Simulation summary

* (2̄01) slab in vacuum with 6 cation layers cleaved from bulk θ-Al₂O₃ (space group C2/m), orientation given in the axes of a 11.8 × 2.9 × 5.6 Å cell, both faces clean: HSE06 on r2SCAN+rVV10 geometries (remark: not checked against measurements) surface formation energy (mean of both faces) 1.25 J/m^2, energy relative to the bulk α (corundum, R-3c) phase 313.0 meV per cation, energy of the crystal that it was cut from relative to the bulk α (corundum, R-3c) phase 44.9 meV per cation, vacuum-level difference ΔE_vac between the two sides (absolute value) 0.00 eV
* CH₃C(C)CH* → CH₃CC* + CH* on Al/Co-terminated CoAl(110): optB88-vdW//rev-vdW-DF2 (remark: the same calculation in rev-vdW-DF2 missed its lab check) activation energy (Ea) relative to the adsorbed reactant state 0.72 eV
* baddeleyite (ZrO₂), Li_Zr center, energetically preferred configuration in each charge state: HSE (remark: not checked against measurements) lowest principal value of the elastic dipole tensor for q = -3, EF = E_VBM (positive = expansive) -1.8 eV, elastic dipole tensor, middle principal component, q = -3, EF at VBM, positive if the defect expands the lattice 3.0 eV, highest elastic dipole principal value for the defect with charge -3, Fermi level at the top of the valence band (expansion positive) 13.7 eV
* the reaction RhCp(CO)2* → Rh(cyclo[CCHCHCHCH])(CO)2* + H* on Rh(111): harmonic transition-state theory on RPBE//rev-vdW-DF2 (remark: it probably has a faster way to split) log₁₀ of the forward rate constant kf (s⁻¹) at 200 °C 2.0, log₁₀ of the forward rate constant kf (s⁻¹) at 300 °C 3.8, log₁₀ of the forward rate constant kf (s⁻¹) at 400 °C 5.1, log10 γ at 300 °C, γ = reaction probability per gas-surface collision -2.3
* hydroxylated MgO(111), with 13.1 bridging OH per nm², band of the symmetric Si-C stretch of CH3 bonded to Si (one mode per cell) at the reacting site after the step O-H* + SiMe3(NMe2) → O-SiMe3* + HNMe2, supercell cross-section 0.9 nm²: GGA-PBEsol (remark: such values missed their lab check in r2SCAN+rVV10; the product may have lower forms) vibrational frequency in the harmonic approximation 602 1/cm
* two-atom system of uncharged Li and Sb in free space, lowest-lying state found, measured from the free-atom dissociation limit: scalar-relativistic Hartree-Fock (remark: not checked against measurements) potential energy of interaction with the atoms 0.8 Å apart 86.34 eV, potential energy of interaction with the atoms 0.9 Å apart 55.53 eV, potential energy of interaction with the atoms 1 Å apart 36.90 eV, potential energy of interaction with the atoms 1.1 Å apart 25.39 eV, potential energy of interaction with the atoms 1.2 Å apart 18.07 eV, potential energy of interaction with the atoms 1.3 Å apart 13.25 eV
* Zn(C₂H₅)₂ on the (110) surface of molybdenum: detailed balance with unit sticking on r2SCAN+rVV10//rev-vdW-DF2 (remark: the same calculation in rev-vdW-DF2 missed its lab check on binding energies; some starts fell apart, so it may be short-lived) log10 of the desorption rate constant in s⁻¹ at 200 °C -4.5, log10 of the desorption rate constant in s⁻¹ at 300 °C -0.8, log10 of the desorption rate constant in s⁻¹ at 400 °C 1.7
* two-atom system of uncharged Ge and Ir in free space, lowest-lying state found, measured from the free-atom dissociation limit: scalar-relativistic CCSD(T) (remark: not checked against measurements) potential energy of interaction with the atoms 0.9 Å apart 304.1 eV